First-principles data

Stillinger-Weber (force field) predicts that Hg4SSeTe2 in P3m1 has a K_0 of 49 GPa.

BEEF-vdW predicts that DyTi2Co2 in I4/mmm has a calculated band gap E_g of 0.00 eV.

r2SCAN meta-GGA predicts that CaMg in Pm-3m (cell parameters taken from CaZn) has an electrical resistivity at 300 K of 8.9 μΩ cm.

r2SCAN meta-GGA predicts that Au3AlGa2Se6 in C2/m has a volume per atom of 23.5 Å^3/atom.

CAM-B3LYP+SOC gives MgZnHgO3 in P2/m a volume per atom of 12.0 Å^3/atom.

r2SCAN meta-GGA gives CoSb3 skutterudite (1 GPa) (remark: without LO-TO splitting) a highest optical phonon frequency at Γ of 273 1/cm. Measurements on CoSb3 (skutterudite, Im-3) at ambient pressure find a highest zone-centre phonon of 275 cm⁻¹ (infrared-active Fu mode, far-infrared reflection).

DFT (PBEsol) predicts that YTi3B8 in P6/mmm has a ΔH_f of -0.92 eV atom⁻¹.

r2SCAN meta-GGA gives Rb2ZrClI4Br in I4mm (remark: doubtful: the cell and its end members may not have kept one structure) a mixing enthalpy with respect to I4mm Rb2ZrClBr5 and I4mm Rb2ZrClI5 of -3.194 meV per atom.

rVV10 predicts that TiMoSe4 in P-6m2 (remark: without LO-TO splitting) has a highest optical phonon frequency at Γ of 312 1/cm.

HSE06 hybrid DFT gives Fe4Al3 in I4/mmm a net spin moment of 1.54 μ_B/atom.

DD-PBE0 predicts that NaLaZrO4 in P4/nmm has a calculated band gap E_g of 5.79 eV.

DFT (PBEsol) gives CsNaTe in P-6m2 a conduction-band effective mass of 0.23 m0.